First-principles data

According to r²SCAN, an O atom (bonded to 1 In and 2 Ga; 3.48 Å from the defect) at an O vacancy (charge +2; the missing O was bonded to 3 In; nearest metals In at 2.3 Å, In at 2.5 Å, In at 2.7 Å, In at 3.2 Å and Ga at 3.5 Å) in a-InGaZnO₄ obtained at a quenching rate of 270 K ps⁻¹ (remark: not checked against measurements; a learned potential made the glass; without the cell's charged background, about 0.2 eV higher per unit of positive charge; with the core hole its sign may differ) has an initial-state O 1s binding-energy shift (relative to its element's mean in the defect-free film) of 0.17 eV and an initial-state O 1s binding-energy shift (relative to the same atom without the defect) of -0.12 eV.